First-principles data

| Formula | Symmetry | Method | Superconducting temperature by isotropic Eliashberg theory, with spin-orbit coupling [K] |
|---|---|---|---|
| Ca2HgGa | Fm-3m | isotropic Eliashberg theory in PBEsol, with spin-orbit coupling | 0.5 |
| LiIrGa2 | Fm-3m | isotropic Eliashberg theory in PBEsol, with spin-orbit coupling | 3.8 |
| Li2AgPb | F-43m | isotropic Eliashberg theory in PBEsol, with spin-orbit coupling | 0.4 |
| ThBi | Fm-3m | isotropic Eliashberg theory in PBEsol, with spin-orbit coupling | 0.1 |